DFT results

| Crystal | Symmetry | Case | Theory | Remark | Result |
|---|---|---|---|---|---|
| a-Si3N4 surface bearing 4.3 NH2 groups and 4.3 NH groups per nm² | - | reaction Mo(CO)6 → Mo(CO)5* + CO at a full inhibitor layer of acetylacetone (enol) (bound by Hacac + NH2* → C5H7O2* + NH3; 3.4 per nm²), less one molecule per cell,, A = 1.16 nm² per cell | optB88-vdW//r2SCAN+rVV10 | not checked against measurements; its edge-sharing tetrahedra may be unusually reactive; one patch of a glass that a learned potential made; the slab has a lower form | adsorbed-product state energy with respect to the isolated reactants 0.71 eV; ΔE, separated reactants → separated products 0.87 eV |
| cubic ZnSe (zinc selenide) | F-43m | shear displacement of 1/2[1-10] across the (111) slip plane, shuffle-type slip, interplanar direction compressed by 3%, energy counted with the work against the fixed normal stress | PBEsol on r2SCAN geometries | not checked against measurements | γ_usf, relaxed parallel as well as perpendicular to the slip plane 650 mJ/m² |
| gas-phase electron-impact dissociative ionization e + GaHFCl → GaHF⁺ + Cl + 2e | - | - | B2GP-PLYP-D3(BJ)//ωB97X-D3(BJ) | not checked against measurements | minimum energy thermochemically required for the reaction at 0 K 12.23 eV |
| H-free amorphous silicon oxycarbide with 9 at.% C (Si42C10O64 model) | - | one CH4 molecule, at one cell's bottleneck, in a ring of 8 Si, 2 C and 6 O atoms, centred 1.42 Å from the nearest atom of the undisturbed glass, closest contact H to O 2.03 Å | transition-state theory on r2SCAN+rVV10 | not checked against measurements; the glass is a bond-switching model; may hold only below about 10^5 Pa; uncertain by an order of magnitude or more; a real film may be far more permeable | log10 P at 25 °C for that cell (dilute-gas permeability P in mol/(m·s·Pa)) -94.1 |
| intermediate of the gas-phase protolysis Ir(acac)(cod) + HI → Ir(cod)I + Hacac | - | singlet, whose only reacting bonds are the old Ir-O and the new Ir-I, off the path; Hacac: acetylacetone (enol), acac: acetylacetonate, cod: 1,5-cyclooctadiene | PW6B95-D3(BJ)//ωB97X-D3(BJ) | not checked against measurements | enthalpy change from the free reactants at 298 K -82.5 kJ mol⁻¹ |
| O_i in a-In-Ga-O (In:Ga = 3:1) | - | at a site where it rests at charge 0 as a peroxide ion, with O bonded to In at 2.16 Å, In at 2.25 Å, In at 2.45 Å, and O bonded to Ga at 2.01 Å, In at 2.10 Å | HISS | a learned potential made the glass; not checked against measurements, and a related check on crystals missed; a single hole may be bound too weakly; one site in one model; a lower form of another sort isn't counted | (0/-1) acceptor level below the conduction band 0.07 eV; (-1/-2) double acceptor level below the conduction band 1.88 eV; (0/-1) acceptor level above the valence band 3.07 eV; (-1/-2) double acceptor level above the valence band 1.26 eV |
| OH-functionalized amorphous SiO2 at 4.1 OH/nm² | - | etch step (*O)Si(OH)3 + H2O(g) + H2O(g) → *OH + H2O(g) + Si(OH)4(g) (H2O breaking the last Si-O back bond, with a second H2O as the proton's relay; once the site has reacted with 2 H2O), initial d(Si-O) = 1.61, 1.61, 1.63, 1.65 Å at the reacting Si, 1.63 Å bond broken, cell area 1.45 nm² | HSE06-D3(BJ)//r2SCAN+rVV10 | r2SCAN+rVV10 missed its lab check on barriers; a higher saddle may lie on the way; one patch of a glass that a learned potential made; one site of one small amorphous model; the surface is metastable, as it has a lower form | activation energy from the adsorbed state 1.70 eV; ΔE‡ measured from the separated reactants 0.36 eV; reverse barrier from the adsorbed products 1.17 eV; overall activation barrier including desorption (largest uphill energy difference from any state to a later one) 2.08 eV |
| Mo(CO)6 on mono-Cl-terminated Ge(100)-(2×1), both dimer atoms carrying one Cl each | - | molecularly adsorbed at 0.78 per nm² | r2SCAN+rVV10 | - | shortest nonbonded C···Cl distance between adsorbate C and surface Cl 3.25 Å; largest-magnitude change in Mo-C bond length on adsorption (signed) -0.012 Å |
| hexagonal MoP (molybdenum phosphide) | P-6m2 | freestanding 0.8 nm thick membrane with (0001) surface orientation, made, 5 atomic planes, both outermost planes Mo, [1-100] transport at 300 K | PBEsol on rescaled r2SCAN geometries | not checked against measurements; functionals differ widely on its moments | width-normalised Sharvin conductance GSh/W 10.7 G₀/nm; specific ballistic conductance Gb/A 1.05 ×10¹⁵ S/m²; area-normalized ballistic conductance relative to bulk 1.69; conductivity relative to bulk at the same constant relaxation time 0.868 |
| Cu_Ni in a-Ni55W45 | - | sample mean, one value per site | PBEsol on r2SCAN geometries | the same calculation in r2SCAN missed its lab check; a learned potential made the glass; only 1 site gave a value; sites were chosen for an easy hop of the host's atom | vacancy-hop activation energy relative to Ni self-diffusion (migration barrier difference minus binding energy) 0.07 eV |
| Mo adatom on monolayer 1H-MoS2 (free-standing, one S vacancy in the upper face) under 2% biaxial tension | - | - | HSE06+rVV10 on r2SCAN+rVV10 geometries | the same calculation in r2SCAN+rVV10 missed its lab check; the top is a crossing of two electronic states | saddle-point energy for permeation relative to the free atom -1.24 eV; saddle-point energy for permeation through the sheet, relative to an adatom on the pristine sheet 0.24 eV |
| TiCl4 adsorbed on bare α-Al2O3(1-102) | - | coverage 0.82 per nm², intact | r2SCAN+rVV10 | - | shortest bond from adsorbate Cl to surface Al 2.26 Å; shortest bond from adsorbate Ti to surface O 1.93 Å; largest-magnitude change in Ti-Cl bond length on adsorption (signed) 0.333 Å |
| gas-phase dissociative electron attachment e⁻ + Ga(C5Me5)Me → GaMe + C5Me5⁻ | - | - | B2GP-PLYP-D3(BJ)//ωB97X-D3(BJ) | not checked against measurements | minimum energy thermochemically required for the reaction at 0 K -0.08 eV |
| Ga2O3 in the amorphous phase | - | O atom (bonded to 3 Ga at 1.82 to 2.07 Å), pristine structure from quench run 4 | r2SCAN with semicore states | such values missed their lab check; a learned potential made the glass | ¹⁷O quadrupolar coupling constant C_Q 4.81 MHz |
| wurtzite-structure AlN | - | stress-free, single domain | r2SCAN+rVV10 | - | frozen-ion piezoelectric constant e33 -0.43 C/m2; e33 (internal-strain contribution) 1.94 C/m2; elastic stiffness coefficient C33, clamped-ion contribution 474 GPa |
| In-Ga-Zn oxide (amorphous, 1:3:6 metal atomic ratio) | - | O atom (bonded to 2 Ga and 2 Zn; 2.86 Å from the defect) at an O vacancy holding one H (charge +1; as H on metal; the missing O was bonded to 1 In, 1 Ga and 1 Zn; nearest metals Ga at 2.0 Å, Zn at 2.3 Å, In at 2.7 Å, Zn at 3.3 Å and Zn at 3.5 Å) | LAK on r2SCAN geometries | such values missed their lab check; a learned potential made the glass; includes a lasting rearrangement of the glass | ¹⁷O quadrupolar coupling constant C_Q -1.77 MHz |